c-Si, Au$_{\mathrm{Si}}$-H$_{\mathrm{i}}$, charge -1, spin 1/2, about C1 symmetry, nucleus: Si with 3 Si at 2.31 to 2.36 Å, 1 Au at 2.43 Å and 1 H at 2.55 Å, 3.91 Å from the atom with the most spin by DD-PBE0 on HSE06 geometries -> net spin within the atom's Voronoi cell 0.145 electrons
4H-SiC, C$_{\mathrm{i}}$-N$_{\mathrm{i}}$, 4H polytype, charge 0, spin 1/2, about C1 symmetry, nucleus: C with 2 C at 1.43 to 1.50 Å and 1 Si at 1.72 Å, part of the defect and with the most spin by r2SCAN on HSE06 geometries (remark: this charge is never the stable one) -> net spin within the atom's Voronoi cell 0.508 electrons
monoclinic HfO2 in P21/c, interstitial O, charge +1, spin 1/2, about C1 symmetry, nucleus: Hf with 7 O at 2.04 to 2.29 Å, 3.58 Å from the atom with the most spin by HSE06 -> net spin within the atom's Voronoi cell -0.003 electrons, d-orbital spin population in the atom's PAW sphere -0.003 electrons
sinoite (Si$_2$N$_2$O), O$_{\mathrm{N}}$-H$_{\mathrm{i}}$, charge -1, spin 1/2, about C1 symmetry, nucleus: Si with 1 H at 1.47 Å, 1 O at 1.66 Å, 2 N at 1.80 to 1.81 Å and 1 Si at 2.48 Å, 2.48 Å from the atom with the most spin by r2SCAN on HSE06 geometries (remark: this charge is never the stable one) -> net spin within the atom's Voronoi cell 0.162 electrons
α-quartz SiO2 in P3221, Ge on Si's site, charge -1, spin 1/2, about C1 symmetry, nucleus: Si with 4 O at 1.60 to 1.64 Å, 2.97 Å from the atom with the most spin by DD-PBE0 on HSE06 geometries (remark: a lower, rearranged state exists) -> net spin within the atom's Voronoi cell 0.002 electrons
beta-Si$_3$N$_4$, C$_{\mathrm{Si}}$-O$_{\mathrm{N}}$, charge -2, spin 1/2, on the N site with 3 Si at a mean 1.74 Å, about C1 symmetry, nucleus: Si with 4 N at 1.74 to 1.76 Å, 2.92 Å from the atom with the most spin by DD-PBE0 on HSE06 geometries -> net spin within the atom's Voronoi cell 0.018 electrons
zinc-blende Si$_{0.5}$Ge$_{0.5}$ in F-43m, #216, point defect V$_{\mathrm{Si}}$, an ordered alloy, charge -2, spin 1, about C3v symmetry, nucleus: Si with 4 Ge at 2.40 to 2.44 Å, 2.44 Å from the atom with the most spin, mean of 6 alike by HSE06 (remark: the ground state is unsure) -> net spin within the atom's Voronoi cell 0.058 electrons, spin-up minus spin-down s occupation in the atom's PAW sphere 0.004 electrons, p-projected spin magnetization within the atom's PAW sphere 0.017 electrons, d-orbital spin population in the atom's PAW sphere 0.003 electrons
HfZrO4 in Pc, Cu on Hf's site, polar orthorhombic phase, Hf and Zr in alternate (001) planes, charge +2, spin 3/2, about C1 symmetry, nucleus: Cu with 4 O at 1.80 to 1.87 Å, part of the defect, 2.78 Å from the atom with the most spin by r2SCAN on HSE06 geometries (remark: a lower, rearranged state exists) -> net spin within the atom's Voronoi cell 0.009 electrons
zinc-blende InP in F-43m, #216, point defect V$_{\mathrm{In}}$, charge -1, spin 1, about C2v symmetry, nucleus: In with 4 P at 2.51 to 2.59 Å, 4.91 Å from the atom with the most spin, mean of 2 alike by PBEsol on HSE06 geometries (remark: a lower, rearranged state exists; the ground state is unsure) -> net spin within the atom's Voronoi cell 0.000 electrons